{"formula": "V–Ga pair (neutral atoms, isolated)", "case": "lowest electronic state found, relative to the separate atoms", "xc": "scalar-relativistic MP2", "remark": "not checked against measurements", "pair potential V(r) at r = 0.25 Å [eV]": 7734.9, "pair potential V(r) at r = 0.3 Å [eV]": 5009.9, "pair potential V(r) at r = 0.35 Å [eV]": 3432.3, "pair potential V(r) at r = 0.4 Å [eV]": 2446.8, "pair potential V(r) at r = 0.45 Å [eV]": 1701.3, "pair potential V(r) at r = 0.5 Å [eV]": 1200.3}
{"formula": "H–Ti pair (neutral atoms, isolated)", "case": "lowest electronic state found, relative to the separate atoms", "xc": "scalar-relativistic r2SCAN", "remark": "not checked against measurements; r2SCAN's free Ti atom has a configuration that isn't the lowest in CCSD(T)", "pair potential V(r) at r = 1.4 Å [eV]": -1.713}
{"formula": "an isolated pair of neutral Se and Nb atoms", "case": "lowest electronic state found, relative to the separate atoms", "xc": "scalar-relativistic r2SCAN", "remark": "not checked against measurements", "pair potential V(r) at r = 0.7 Å [eV]": 659.6, "pair potential V(r) at r = 0.8 Å [eV]": 405.4, "pair potential V(r) at r = 0.9 Å [eV]": 259.6, "pair potential V(r) at r = 1 Å [eV]": 168.8, "pair potential V(r) at r = 1.1 Å [eV]": 110.5, "pair potential V(r) at r = 1.2 Å [eV]": 72.25}
{"formula": "P–Nb pair (neutral atoms, isolated)", "case": "lowest electronic state found, relative to the separate atoms", "xc": "scalar-relativistic r2SCAN", "remark": "not checked against measurements", "pair potential V(r) at r = 1.1 Å [eV]": 70.04, "pair potential V(r) at r = 1.2 Å [eV]": 44.17, "pair potential V(r) at r = 1.3 Å [eV]": 27.42, "pair potential V(r) at r = 1.4 Å [eV]": 16.58, "pair potential V(r) at r = 1.5 Å [eV]": 9.391, "pair potential V(r) at r = 1.6 Å [eV]": 4.137}
{"formula": "P–Cs pair (neutral atoms, isolated)", "case": "lowest electronic state found, relative to the separate atoms", "xc": "scalar-relativistic Hartree-Fock", "remark": "not checked against measurements", "pair potential V(r) at r = 0.25 Å [eV]": 8621.4, "pair potential V(r) at r = 0.3 Å [eV]": 5751.5, "pair potential V(r) at r = 0.35 Å [eV]": 3916.8, "pair potential V(r) at r = 0.4 Å [eV]": 2748.6, "pair potential V(r) at r = 0.45 Å [eV]": 2000.8, "pair potential V(r) at r = 0.5 Å [eV]": 1505.7}
{"formula": "an isolated pair of neutral Ca and Zn atoms", "case": "lowest electronic state found, relative to the separate atoms", "xc": "scalar-relativistic PBE0", "remark": "not checked against measurements", "pair potential V(r) at r = 0.5 Å [eV]": 1115.8, "pair potential V(r) at r = 0.6 Å [eV]": 587.3, "pair potential V(r) at r = 0.7 Å [eV]": 334.8, "pair potential V(r) at r = 0.8 Å [eV]": 205.5, "pair potential V(r) at r = 0.9 Å [eV]": 132.6, "pair potential V(r) at r = 1 Å [eV]": 87.44}
{"formula": "an isolated pair of neutral N and Co atoms", "case": "lowest electronic state found, relative to the separate atoms", "xc": "scalar-relativistic MP2", "remark": "not checked against measurements; less sure, as one determinant describes the pair poorly", "pair potential V(r) at r = 0.45 Å [eV]": 547.8}
{"formula": "S–Ca pair (neutral atoms, isolated)", "case": "lowest electronic state found, relative to the separate atoms", "xc": "scalar-relativistic MP2", "remark": "not checked against measurements", "pair potential V(r) at r = 0.15 Å [eV]": 11147.6, "pair potential V(r) at r = 0.2 Å [eV]": 6395.4, "pair potential V(r) at r = 0.25 Å [eV]": 4073.0, "pair potential V(r) at r = 0.3 Å [eV]": 2806.1, "pair potential V(r) at r = 0.35 Å [eV]": 1931.3, "pair potential V(r) at r = 0.4 Å [eV]": 1364.8}